DFT results

crystal & space group & system & functional & remark & result \\
\hline
monoclinic As₃In₇P₄ & Cm & neutral In vacancy (site 1 of 7), 42 atoms/cell & r²SCAN & doubtful: the moment doesn't fit the electron count, so bands are partly filled on this k-mesh & total spin moment ms of the cell 0.705 μ_B; maximum local spin moment 0.128 μ_B \\
trigonal Bi₂KRbSn₂ & P3m1 & neutral Bi vacancy (site 1 of 2), 24 atoms/cell & r²SCAN & doubtful: the moment doesn't fit the electron count, so bands are partly filled on this k-mesh & total spin moment ms of the cell 1.111 μ_B; maximum local spin moment 0.149 μ_B \\
tungstenite (tungsten disulfide) & P6₃/mmc & Cd-on-W substitution, substitution level 1/8 & r²SCAN & doubtful: the moment doesn't fit the electron count, so bands are partly filled on this k-mesh & total spin moment ms of the cell 0.837 μ_B; maximum local spin moment 0.095 μ_B \\
hcp iron & - & substitutional Ir, substitution level 1/36 & r²SCAN & doubtful: the cells may be in different spin or electronic states, so their differences needn't come from the stated change & total spin moment ms of the cell 91.13 μ_B \\
TcCl3 & R-3m & Te substituting for Cl (site 2 of 3), 1 in 18 & HSE & - & total spin moment ms of the cell 1 μ_B; maximum local spin moment 1.554 μ_B \\
rhombohedral Al₂BaBi₂O₇ & R32 & Sn-on-Bi substitution, substitution level 1/8 & EV93 & - & total spin moment ms of the cell 1.001 μ_B; maximum local spin moment 0.323 μ_B \\
trigonal AlIn₅P₅Sb & P3m1 & neutral In on the P site (site 2 of 5), 48 atoms/cell & mBEEF & doubtful: the moment doesn't fit the electron count, so bands are partly filled on this k-mesh & total spin moment ms of the cell 0.656 μ_B; maximum local spin moment 0.119 μ_B \\
La2ZrO5 & Cmcm & Ca substituting for La, 1 in 8 & r²SCAN & - & total spin moment ms of the cell 1 μ_B; maximum local spin moment 0.625 μ_B \\
Ga7P3As2Sb2 & Cm & neutral P vacancy (site 2 of 3), 42-atom cell & SOGGA & doubtful: the moment doesn't fit the electron count, so bands are partly filled on this k-mesh & total spin moment ms of the cell 0.532 μ_B; maximum local spin moment 0.037 μ_B \\
ZnSiPAs & I212121 & Ge substituting for As, 1 in 8 & r²SCAN & doubtful & total spin moment ms of the cell 0.185 μ_B; maximum local spin moment 0.044 μ_B \\
monoclinic La₂NaO₆Ru & P2₁/c & Ca-on-Na substitution, substitution level 1/4 & r²SCAN & not the ground state & total spin moment ms of the cell 11 μ_B; maximum local spin moment 1.708 μ_B \\
trigonal O₈Si₂Sr₃V & P3̄m1 & neutral Si vacancy, 42 atoms/cell & r²SCAN+D3(BJ)-ATM & - & total spin moment ms of the cell 5 μ_B; maximum local spin moment 1.273 μ_B \\
rhombohedral Ca₃Co₂O₆ & R3̄c & Ir-on-Co substitution (site 1 of 2), substitution level 1/8 & r²SCAN+rVV10 & - & total spin moment ms of the cell 12 μ_B; maximum local spin moment 2.876 μ_B \\
monoclinic Al₄GaInSb₆ & Pm & neutral Ga vacancy, 48 atoms/cell & DFT-LDA & doubtful & total spin moment ms of the cell 0.000 μ_B; maximum local spin moment 0.000 μ_B \\
rhombohedral perovskite lanthanum gallate & - & Eu-on-La substitution, 12.5% Eu doping & v2-sregTM & - & total spin moment ms of the cell 6 μ_B; maximum local spin moment 5.986 μ_B \\
Mo₄S₄Se₆W & - & As-on-S substitution (site 4 of 4) in a sheet, 25% As doping & TASK & doubtful & total spin moment ms of the cell 0.091 μ_B; maximum local spin moment 0.027 μ_B \\